Calculated properties

With v2-sregTM, we obtain for orthorhombic Al6NP5 in Pmm2 a harmonic mean of the directional hole effective masses of 0.441 m_0.

With PET-MAD-S 1.6 (machine-learned potential), we obtain for hexagonal YGaAlN3 in P6_3mc a K0 of 155 GPa.

Experimentally, unstrained Ta2O5 (phase not stated) has a band gap of 4.0 eV. With optB88-vdW, we obtain for Ta2O5 in Pmmn (on the lattice of V2O5) a computed bandgap of 2.74 eV.

With DFT (r2SCAN), we obtain for trigonal PdZn2 in P-3m1 a volume of 14.4 Å3/atom.

With r2SCAN+SOC, we obtain for In3AlP2As2 in R3m (remark: doubtful: it includes the strain energy of another functional's geometry) an E_form of -0.43 eV/atom.

Calculations on WPd2 in Immm with HSEsol yield a density of states within about 0.2 eV of the Fermi energy of 0.399 states/eV per atom, an average vF of 6.737 10⁵ m/s, a GH of 129.0 GPa, a Hill Young's modulus EH of 336.9 GPa, a Poisson's ratio (Voigt–Reuss–Hill average) of 0.305 and a polycrystalline longitudinal elastic wave velocity vl of 5.491 km s⁻¹.

With DFT (LDA), we obtain for orthorhombic Mg2CdZnTe3Se in Pmm2 a volume of 29.8 Å3/atom.

With MS-B86bl, we obtain for CsRb2Ir3S6 in Cm (+1% biaxial strain in the (001) plane) a strain energy Es of 2.403 meV/atom and an average of the two in-plane principal stresses (tension taken as positive) of 1.815 GPa.